First-principles data

Mo2S3Se in R3m, neutral Se vacancy (site 1 of 2), 36-atom cell | r2SCAN+D3(BJ) | mean outward shift of the defect site's first shell of neighbours: -0.033 Å | largest shift of a host atom: 0.035 Å
Co₉Se₈ in I4/mmm, neutral Vac_Se (5-fold site), Co-rich limit, 34-atom supercell | rev-vdW-DF2 (remark: doubtful: it includes the strain energy of another functional's geometry) | defect formation energy: 3.93 eV
Mo₄WS₅Se₅ in Cm, atomically thin sheet, 1L nanosheet | EV93 (remark: doubtful) | ionization energy: 5.22 eV
CuIn5Se8 in C2, neutral In vacancy (site 2 of 4), 28-atom cell, from the pure elements | MACE-MPA-0 (machine-learned potential) | defect formation energy: 3.18 eV